Calculated properties

Within B3LYP-D4/C-PCM with no outer waters, [TiF(OH)4]²⁻ in aqueous solution (trigonal-bipyramidal, spin multiplicity 2) is found to have a bond distance R(Ti–F) of 2.034 Å, a minimum Ti–OH bond distance of 1.959 Å and a maximum Ti–OH bond distance of 2.040 Å.